In2SeS, sheet, -1.2% biaxial strain in its plane
functional: PBEsol
energy relative to the unstrained cell: 3.004 meV/atom
mean in-plane stress, positive in tension: -0.972 N/m

Li6Hf2O7 (space group C2/c), uniaxially strained by +2.4% along [100]
functional: PBE
computed band gap: 4.36 eV

WC-type MoN (space group P-6m2), +3% biaxial strain in the (0001) plane, other dimensions held
functional: PBE
computed band gap: 0.00 eV
measured: unstrained MoN (hexagonal, ordered, P63mc): band gap = 0 eV (a metal, no gap)

Ta5SiC6 (space group P31m)
functional: r²SCAN
formation energy: -0.36 eV per atom

MoSeTe (space group P-6m2)
functional: rev-vdW-DF2
shear modulus (Hill average): 33.35 GPa
Young's modulus (Hill average): 80.33 GPa
elastic constant C11: 151.4 GPa
elastic constant C12: 36.25 GPa
elastic constant C13: 12.45 GPa

SrCaGa2H2F8 (space group I4/mmm), +2% biaxial strain in the (100) plane, other dimensions held
functional: PET-OMat-S (machine-learned potential)
energy relative to the unstrained cell: 5.566 meV/atom
mean in-plane stress, positive in tension: 2.981 GPa

Co2Rh (space group P-3m1)
functional: LDA (VWN)
density of states within about 0.2 eV of the Fermi level: 1.396 states/eV per atom
mean Fermi velocity: 2.941 10⁵ m/s
spin polarisation near the Fermi level: -27.00 %
largest spin moment on one atom: 1.756 μB

tin (Sn) (space group Pm-3m)
functional: PBE
remark: doubtful
density of states within about 0.2 eV of the Fermi level: 0.599 states/eV per atom
mean Fermi velocity: 13.14 10⁵ m/s

PbSb2Te4, ultrathin sheet
functional: PBEsol
electron affinity: 4.34 eV

SnGe6Si (space group P3m1), uniaxially strained by +3% along [0001]
functional: HSE06
computed band gap: 0.00 eV

Ta3Ga2 (space group P4/mbm)
functional: PBE
lattice constant a: 6.904 Å
lattice constant c: 3.515 Å
density: 13.53 g/cm³
mean distance to the nearest neighbour: 2.577 Å
shortest distance from Ta to its first shell of neighbours: 2.617 Å
longest distance from Ta to its first shell of neighbours: 2.745 Å

PtPdSi2 (space group Pmn2_1), uniaxially strained by +3% along [010]
functional: PET-MAD-S 1.6 (machine-learned potential)
energy relative to the unstrained cell: 5.809 meV/atom
uniaxial stress, positive in tension: 4.115 GPa

Ba3SnO4, ultrathin sheet, uniaxially strained by +2% along a shortest lattice vector, transverse dimensions unchanged
functional: HSE06@PBE
computed band gap: 1.31 eV

LiLaMo2O8 (space group I-4)
functional: PBEsol
computed band gap: 3.47 eV

BiGe2SbTe5 (space group P3m1)
functional: LDA
computed band gap: 0.47 eV

hafnium diselenide (HfSe2) (space group P6_3mc)
functional: PBE+D3(BJ)
volume: 24.6 Å³ per atom

Sr4MnWO8 (space group Cmmm)
functional: r²SCAN
largest spin moment on one atom: 4.440 μB

CaZn2Pb2 (space group P4/nmm)
functional: AM05
volume: 25.2 Å³ per atom

Mg2ZnO3 (space group P-3m1)
functional: optB88-vdW
hole mass (harmonic mean over directions): 1.129 m_e

Bi2Sb2Se3Te3 (space group Pm), (001) in-plane biaxial strain of -0.5%
functional: PET-MAD-S 1.6+D3(BJ) (machine-learned potential)
energy relative to the unstrained cell: 0.286 meV/atom
mean in-plane stress, positive in tension: -0.300 GPa

SnGe (space group F-43m), under 4 GPa
functional: LDA
remark: without LO-TO splitting
highest zone-center phonon: 257 cm⁻¹

Bi2Te2Se, ultrathin sheet, biaxial strain ε_∥ = +1%
functional: PET-OMat-S+D3(BJ) (machine-learned potential)
lowest optical phonon at the zone centre (negative if imaginary): 38.04 cm⁻¹

Cd5SeTe4 (space group Imm2)
functional: TPSS
remark: doubtful: it includes the strain energy of another functional's geometry
formation energy: -0.44 eV per atom

Zn2HfSiO6 (space group R3)
functional: r²SCAN+rVV10
computed band gap: 3.85 eV

Zr2S3Se (space group P3m1)
functional: PBE+D3(BJ)
electron effective mass: 0.55 electron masses

Cd2SSe (space group P3m1)
functional: LDA
computed smallest direct gap: 0.441 eV

MgHgS2 (space group R3m)
functional: PBE
remark: doubtful
lattice constant c: 20.12 Å

SrCuSb (space group P6_3/mmc)
functional: MS2
density of states within about 0.2 eV of the Fermi level: 0.078 states/eV per atom

RuNiAl2 (space group Pmn2_1)
functional: PBE
density of states within about 0.2 eV of the Fermi level: 0.601 states/eV per atom

NbSe2Br2 (space group C2/m)
functional: r²SCAN+D3(BJ)-ATM
hole mass (harmonic mean over directions): 1.706 m_e

BaTeSe (space group Fmmm), (010) in-plane biaxial strain of -1%
functional: vdW-DF
energy relative to the unstrained cell: 1.764 meV/atom
mean in-plane stress, positive in tension: -0.779 GPa

CaPbNb2O6 (space group P4mm)
functional: SCAN
density of states within about 0.2 eV of the Fermi level: 0.314 states/eV per atom